Computed values

r2SCAN meta-GGA gives Fe1 Nb1 Ta1 (space group Ima2, no. 46) a calculated band gap including spin-orbit coupling of 0.00 eV.
r2SCAN meta-GGA gives Ti2IrB2 (space group P4/mbm) a calculated band gap including spin-orbit coupling of 0.00 eV.
HSE06 hybrid DFT gives As2 Bi3 Sb1 Y6 (space group C2/m, no. 12) a calculated band gap including spin-orbit coupling of 0.00 eV.
r2SCAN meta-GGA predicts that Au1 Pd1 Sc1 Zn1 (space group F-43m, no. 216) has a calculated band gap including spin-orbit coupling of 0.00 eV.
r2SCAN+rVV10 predicts that Pu1 Rb4 Sc3 Te8 (space group R-3m, no. 166) has a calculated band gap including spin-orbit coupling of 0.66 eV.
r2SCAN meta-GGA gives SrCaAu2Ge2 (space group P-3m1) a calculated band gap including spin-orbit coupling of 0.00 eV.
r2SCAN+rVV10 predicts that Mn1 Sb1 Se2 (space group P2_1/m, no. 11) has a calculated band gap including spin-orbit coupling of 0.00 eV.
r2SCAN meta-GGA gives Ag2 Sn1 Zn2 (space group P4/mbm, no. 127) a calculated band gap including spin-orbit coupling of 0.00 eV.
r2SCAN meta-GGA predicts that La2Pd4AlSn3 (space group P-4m2) has a calculated band gap including spin-orbit coupling of 0.00 eV.
r2SCAN+rVV10 predicts that Ag1 Ta4 Te8 (space group R-3m, no. 166) has a calculated band gap including spin-orbit coupling of 0.00 eV.
HSE06 hybrid DFT predicts that Br3 Cl4 H1 Rb8 (space group R-3m, no. 166) has a calculated band gap including spin-orbit coupling of 4.25 eV.
HSE06 hybrid DFT gives Mg1 O12 Pb4 Ti2 W1 (space group I4/mmm, no. 139) a calculated band gap including spin-orbit coupling of 3.05 eV.